Computed values

Task: estimate the PBEsol result for HfCuIn in P63/mmc.
Answer: in-plane ρ0 × λ (⊥ c) 18.87 10⁻¹⁶ Ω m², ρ × λ parallel to the c axis 4.986 10⁻¹⁶ Ω m², Poisson's ratio (Voigt–Reuss–Hill average) 0.306, polycrystalline longitudinal elastic wave velocity vl 4.178 km/s, isotropic aggregate VS 2.208 km/s and ΘD (elastic) 281.9 K

Q: What does PBEsol give for Ti2TaMo3 in P3m1?
A: The in-plane ρ0 × λ (⊥ c) is 8.171 10⁻¹⁶ Ω m², the ρ × λ parallel to the c axis is 7.527 10⁻¹⁶ Ω m², the Poisson's ratio (Voigt–Reuss–Hill average) is 0.365, the polycrystalline longitudinal elastic wave velocity vl is 5.380 km/s, the isotropic aggregate VS is 2.478 km/s and the ΘD (elastic) is 331.3 K.

Q: What does r²SCAN give for Ba2IrCu in R3m?
A: The in-plane ρ0 × λ (⊥ c) is 61.68 10⁻¹⁶ Ω m² and the ρ × λ parallel to the c axis is 33.80 10⁻¹⁶ Ω m².

Task: estimate the r²SCAN+SOC result for NbZn in P4/mmm.
Answer: in-plane ρ0 × λ (⊥ c) 8.100 10⁻¹⁶ Ω m² and ρ × λ parallel to the c axis 24.06 10⁻¹⁶ Ω m²